interstitial Ge in amorphous Zr<sub>41</sub>Si<sub>11</sub>N<sub>48</sub>, relaxed from the largest voids, mean over sites by RPBE on r2SCAN geometries (remark: not checked against measurements; a learned potential made the glass; an estimate, as the glass settled further at some sites) => solution energy (against bulk Ge) 0.43 eV
RhSi in Pnma, niobium in an interstitial position by r2SCAN (remark: not checked against measurements; it pushes an atom of Rh off its site) => solution energy (against bulk Nb) 3.75 eV
Ni<sub>2</sub>Al<sub>3</sub> in P-3m1, scandium-for-nickel substitution, rich limits set by the pure elements or spontaneous vacancies, ignoring other compounds by optB86b-vdW on r2SCAN geometries (remark: not checked against measurements; may not be converged with the cell's size) => solution energy (Ni-rich, Sc from bulk Sc) 3.21 eV, solution energy (Al-rich, Sc from bulk Sc) 1.66 eV
NiAl in Pm-3m, rhenium-for-aluminum substitution by optB86b-vdW on r2SCAN geometries (remark: not checked against measurements) => solution energy (against bulk Re and bulk Al) 2.63 eV